{"compound": "conversion of adsorbed Mo(CH₂CHCHCH₂)₃ and adsorbed oxygen into adsorbed Mo(CH₂CHCHCH₂)₂(CH₂CHCCH₂) and adsorbed OH on Mo(110)", "method": "optB88-vdW//rev-vdW-DF2", "remark": "this method puts whole depositions too far uphill", "reaction energy (each species adsorbed separately) [eV]": 0.95}
{"compound": "interstitial S in the subsurface of Si-terminated NiSi₂(111)", "system": "areal sulfur concentration 2.0 nm⁻², lowest-energy configuration with the atom in the first 2.58 Å below the surface", "method": "rev-vdW-DF2", "remark": "a host atom moved far off its site; metastable, as a structure with a displaced host atom lies lower", "vibrational frequency of S in the fixed host (lowest of three modes) [cm⁻¹]": 218, "vibrational frequency of S in the fixed host (middle of three modes) [cm⁻¹]": 354, "vibrational frequency of S in the fixed host (highest of three modes) [cm⁻¹]": 363}
{"compound": "amorphous phase of In-Ga-Zn-O with 1:4:1 cation stoichiometry", "system": "Zn atom (bonded to 4 O; 2.36 Å from the defect) at interstitial H (charge -1; as a hydroxyl; nearest metals Zn at 2.4 Å, Ga at 2.4 Å, Ga at 2.4 Å, Ga at 2.5 Å and Ga at 2.7 Å)", "method": "HSE06 on r²SCAN geometries", "remark": "such values missed their lab check; a learned potential made the glass; metals trap two of the electrons, and in HSE06 such forms are almost never as stable as charge +1; includes a lasting rearrangement of the glass", "quadrupole coupling C_Q of ⁶⁷Zn [MHz]": 21.7}
{"compound": "diffusion of the pair of substitutional As and a vacancy on Si sites along the Σ3 (112)[1-10] symmetric tilt grain boundary in diamond-cubic Si", "system": "q = 0", "method": "DD-PBE0", "remark": "not checked against measurements", "segregation energy from the same defect in bulk Si (negative if bound) [eV]": -0.76}
{"compound": "gaseous AsBr", "system": "name: arsenic monobromide", "method": "binary-encounter-Bethe (BEB) theory on G0W0 levels//ωB97X-D3(BJ)", "remark": "not checked against measurements", "electron energy at the peak of the ionization cross section [eV]": 56}
{"compound": "Mo replacing Al at the Σ = 3 (112)[11̄0] symmetrical tilt grain boundary in Cu3Au-type Al₃Sc", "system": "with 0.61 solute atoms per square nanometre", "method": "LAK + Landauer transport", "remark": "the same calculation in r2SCAN missed its lab check on pure metals' clean boundaries; may not be converged", "specific resistance added to the clean boundary's [fΩ m²]": -0.020, "specific resistance [fΩ m²]": 1.75, "mean electron reflection probability [%]": 49.6, "Landauer conductance per area [×10¹⁵ S/m²]": 0.2830}
{"compound": "β-Si3N4(0001) with 6.0 Si-H and 6.0 NH per nm²", "system": "band of the antisymmetric Si-N stretch of NH bonded to two Si (mixed with the bend of SiH bonded to three N; bend of NH bonded to two Si; 9 modes per cell), cell covering 1.5 square nanometres", "method": "r²SCAN+rVV10", "share of the named motion in the band [%]": 63}
{"compound": "ferroelectric Pca2_1 Hf₀.₅Zr₀.₅O₂(001) film sandwiched between Ti-terminated TiN(111) electrodes under short-circuit conditions", "system": "8 cation planes thick, ordered alloy, rock-salt TiN strained to fit the film, abrupt single-domain model, polarization counted from cubic fluorite, with Zr in place of all the outermost cations at its top interface, at the top electrode", "method": "spin-polarized r²SCAN+rVV10 on geometries relaxed without spin", "remark": "the same calculation in r2SCAN+rVV10 missed its lab check; electrons in the film probably pin an interface's barrier; includes any change in the interface's bonding", "change in the electron barrier on polarization switching (pointing away from the electrode minus toward it) [eV]": 0.59}
{"compound": "Tm-doped tetragonal (P42/nmc) Hf₀.₅Zr₀.₅O₂ with Tm on 12.5% of cation sites and compensating vacancies on 3.12% of O sites", "system": "stress-free, Hf₁₄Zr₁₄Tm₄O₆₂ SQS supercell, one configuration", "method": "HSE06", "remark": "not checked against measurements; the tetragonal cell is distorted, and is tetragonal only on average", "mean optical permittivity": 4.48}
{"compound": "one carbon atom introduced into the amorphous TaC structure", "system": "single supercell, most stable site, Ta neighbour distances 2.13, 2.15, 2.19, 2.20, 2.36 Å", "method": "r²SCAN", "remark": "a most stable site has a host atom moved to another place, and a lower one may have been missed; a learned potential made the glass", "vibrational frequency of C in the fixed host (lowest of three modes) [cm⁻¹]": 487, "vibrational frequency of C in the fixed host (middle of three modes) [cm⁻¹]": 574, "vibrational frequency of C in the fixed host (highest of three modes) [cm⁻¹]": 646}
{"compound": "vacant Si site near the boundary between Si₂N₂O and a Si(001) substrate", "system": "Si side of interface 1, 2.3 Å in, site bound to 4 Si", "method": "TASK", "remark": "one site in one model; a nearby site is lower; a lower state of another sort isn't counted; includes a wider rearrangement of the stack; the same calculation in HSE06 missed its lab check", "transition level above valence band of Si (+1/0) [eV]": 0.38}
{"compound": "splitting of the silicon–hydrogen bond of SiH(GeH₃)F–H (a cluster mimicking SiGe) by the OH⁻ anion in water", "system": "3 additional explicit H₂O, etchant at 1 mol L⁻¹, associative reaction path", "method": "ωB97M-V/SMD//B3LYP-D4", "remark": "this method missed its lab check; no saddle was found, so a constrained structure stands in for it", "Gibbs energy of the second transition state relative to the separated reactants (Si-H breaks, 25 °C) [kJ/mol]": 20.3}
{"compound": "pristine (111) facet of Ni", "system": "ordered monolayer of the carboxylic acid C9H18O2 (R-COOH → RCOO* + ½ H2, R = octyl), molecular coverage 4.81 nm⁻², 1 per periodic cell", "method": "rev-vdW-DF2", "remark": "this kind of calculation missed its lab check", "monolayer thickness (from the uncoated surface's top atom to the molecules', not counting H) [Å]": 11.6}
{"compound": "HCO adsorbate on the Ru(101̄5) slab with a pre-existing adlayer of 1.8 Cp rings/nm²", "system": "1.69 nm² of surface per periodic cell", "method": "r²SCAN+rVV10//rev-vdW-DF2", "remark": "the same calculation in rev-vdW-DF2 missed its lab check on clean surfaces; the clean surface's cell may differ in width", "change in adsorption energy from the clean surface (positive if weaker) [eV]": 0.08}
{"compound": "the gas-phase ion-pair formation e⁻ + Hf(OMe)3(OSiMe3) → Hf(OMe)3⁺ + OSiMe3⁻ + e⁻", "method": "PBE0-D3(BJ)//ωB97X-D3(BJ)", "remark": "not checked against measurements", "thermochemical threshold energy at 0 K [eV]": 9.01}
{"compound": "clean m-HfO₂(1̄11)", "system": "Br atom (bonded to 2 Hf of the surface) of reacted SiBr4 (split into Br3Si (on Hf and O) and Br (on Hf)), coverage 0.76 × 10¹⁴ cm⁻²", "method": "r²SCAN on r²SCAN+rVV10 geometries", "remark": "other products may be lower", "Bader charge of Br (ground state) [e]": -0.68, "Bader charge of Br (with the core hole, counting its charge) [e]": 0.05, "adsorbate's gain of Bader electrons with the core hole (which overstates the charge transfer)": 0.23}
{"compound": "wurtzite AlN", "space_group": "P6₃mc", "system": "Nᵢ–Nᵢ complex, charge +2, Cs symmetry, local vibrational mode: the 2nd highest of 4, shared by the defect's N and N", "method": "r²SCAN", "harmonic wavenumber [cm-1]": 1363, "harmonic wavenumber (¹⁵N in place of ¹⁴N at both of the defect's N) [cm-1]": 1327, "harmonic wavenumber (¹⁵N in place of ¹⁴N at an N 1.34 Å from the defect's N) [cm-1]": 1356}
{"compound": "interstitially incorporated Rh in amorphous LaAlO₃", "system": "Fermi level at the middle of the band gap", "method": "r²SCAN", "remark": "not checked against measurements; a learned potential made the glass", "most stable charge state [e]": 1}
{"compound": "gaseous RhCl", "system": "name: rhodium monochloride", "method": "G0W0@ωB97X-D3(BJ)//ωB97X-D3(BJ)", "remark": "not checked against measurements", "binding energy of occupied level 1 (counted from the highest, with levels of like energy grouped) [eV]": 9.0, "binding energy of occupied level 2 (counted from the highest, with levels of like energy grouped) [eV]": 9.5, "binding energy of occupied level 3 (counted from the highest, with levels of like energy grouped) [eV]": 9.8, "binding energy of occupied level 4 (counted from the highest, with levels of like energy grouped) [eV]": 10.0, "binding energy of occupied level 5 (counted from the highest, with levels of like energy grouped) [eV]": 11.0, "binding energy of occupied level 6 (counted from the highest, with levels of like energy grouped) [eV]": 11.1}
{"compound": "C interstitial at the asymmetric Σ27 (1 4̄ 1)/(1̄1 4̄ 5) grain boundary in bcc W (θ = 35.4°)", "system": "site ranked 55 of 77 by stability with a machine-learned interatomic potential (1 = most stable), 0.78 solute atoms/nm²", "method": "r²SCAN", "remark": "not checked against measurements; may depend on the cell's size", "segregation energy from its most stable site in bulk W (negative if bound) [eV]": -0.76}
{"compound": "NbB2", "space_group": "P6/mmm", "system": "interstitial F, under 1 bar of F2, if no compound forms", "method": "r²SCAN+rVV10 on rescaled r²SCAN geometries", "remark": "not checked against measurements; the real crystal is probably full of vacancies, unlike this ideal one", "log10 of the solubility in F atoms per host atom (100 °C)": -48.5, "log10 of the solubility in F atoms per host atom (400 °C)": -28.9, "log10 of the solubility in F atoms per host atom (800 °C)": -19.8}
{"compound": "amorphous In2O3", "system": "O atom (bonded to 3 In; 2.83 Å from the defect) at an O vacancy (charge 0; the missing O was bonded to 4 In; nearest metals In at 1.9 Å, In at 2.0 Å, In at 2.4 Å, In at 2.5 Å and In at 3.6 Å)", "method": "HSE06 on r²SCAN geometries", "remark": "such values missed their lab check; a learned potential made the glass; it may ionize in a larger cell", "quadrupole coupling C_Q of ¹⁷O [MHz]": 5.70}
{"compound": "a single Ni adatom on monolayer 1T-HfSe2", "method": "r²SCAN+rVV10", "distance to the nearest Se atom (at its lowest site) [Å]": 2.28, "height above the clean surface's outermost atom (at its lowest site) [Å]": 0.18, "Bader charge (at its lowest site) [e]": 0.02, "magnitude of its Hirshfeld spin moment (at its lowest site) [μB]": 0.00}
{"compound": "atomic F on Rh(100)", "method": "RPBE//rev-vdW-DF2", "remark": "the same calculation in rev-vdW-DF2 missed its lab check", "adsorption energy (negative if bound) [eV]": -3.53, "formation energy (against HF(g) and H2(g)) [eV]": 0.15}